First-principles data

r2SCAN+rVV10 predicts that a polar Pca2_1 Hf0.5Zr0.5O2(001) slab between the (110) faces of two molybdenum electrodes shorted together (8 cation planes thick, ordered alloy, bcc Mo strained to fit the film, abrupt single-domain model, polarization counted from cubic fluorite, with 1/2 O added and 1/2 H added for each outermost cation at its top interface, polarized toward the top interface, at the interface that the polarization points toward) (remark: not checked against measurements) has a 2D density of H(film)···Mo(electrode) close contacts of 5.0 per nm², a shortest H(film)–Mo(electrode) distance of 1.80 Å, a ⟨d⟩ of H(film)–Mo(electrode) contacts of 1.88 Å, a 2D density of O(film)···Mo(electrode) close contacts of 21.5 per nm², a shortest O(film)–Mo(electrode) distance of 2.09 Å and a ⟨d⟩ of O(film)–Mo(electrode) contacts of 2.22 Å.